Calculated properties

Within r²SCAN, averaged at 300 K, ZnInO(BO3) (space group C2/m) is found to have a ⟨mh*⟩ of 2.16 m_e.
Tl2PtSiSe4 (space group I4/mcm) was studied in r²SCAN+rVV10, averaged at 300 K, where its ⟨mh*⟩ equals 0.456 m_e.
Within a calculation of effective masses (r²SCAN on HSE06's structure, without spin-orbit coupling), LiMgAlO3 (space group C2/m) is found to have a ⟨mh*⟩ of 2.29 m_e, an electron effective mass for density of states calculations of 0.45 m_e, a lightest principal electron mass of 0.44 m_e, a maximum directional electron effective mass of 0.49 m_e, an energy separation to the next conduction band at the CBM of 2.40 eV and a hole DOS mass of 8.07 m_e.
Within r²SCAN+rVV10, averaged at 300 K, Rb3AgSn4 (space group Pmmn) is found to have a ⟨mh*⟩ of 0.43 m_e.
Ba2HfS4 (space group I4/mmm) was studied in r²SCAN, averaged at 300 K, where its ⟨mh*⟩ equals 1.04 m_e.
Within r²SCAN, averaged at 300 K, LiAl3CO3 (space group Cmc21) is found to have a ⟨mh*⟩ of 3.83 m_e.
Within r²SCAN+D4, averaged at 300 K, Si2(CN2)N2 (space group Aea2) is found to have a ⟨mh*⟩ of 3.57 m_e.
ZnHfN2 (space group P3m1) was studied in r²SCAN, averaged at 300 K, where its ⟨mh*⟩ equals 0.58 m_e.